Computed values

According to LDA, AlB2-type scandium diboride has a density of states within about 0.4 eV of the Fermi level of 0.295 states/eV per atom.
According to r²SCAN, Ga_Sn in ordered Sn0.2Ge0.8 [Imma] (site fraction 1/6) has a density of states within about 0.4 eV of the Fermi level of 0.117 states/eV per atom.
At the HSE level, Bi substituting for W (site 1 of 2) in TaW2MoP4 [P3m1] (1 in 8) shows a density of states within about 0.4 eV of the Fermi level of 0.303 states/eV per atom.
According to LDA, Pd2Au5Ag [Pbam] has a density of states within about 0.4 eV of the Fermi level of 0.382 states/eV per atom.
According to r²SCAN, Pt_Ag⁰ (next to 8 Ag and 4 Pt) in Pt7Ag5 [P2/m] (supercell of 24 atoms) has a density of states within about 0.4 eV of the Fermi level of 0.854 states/eV per atom.
According to HISS, Br_N in molybdenum mononitride (MoN) [P3m1] (site fraction 1/18) has a density of states within about 0.4 eV of the Fermi level of 0.323 states/eV per atom.
According to r²SCAN, La4Y4Sn3GeO2 [Amm2] has a density of states within about 0.4 eV of the Fermi level of 0.768 states/eV per atom and an energy of mixing from La2Y2Sn2O and La2Y2Ge2O in the I4/mmm structure of 6.448 meV/atom.
At the HSE level, Sr2In3 [C2/m] shows a density of states within about 0.4 eV of the Fermi level of 0.595 states/eV per atom.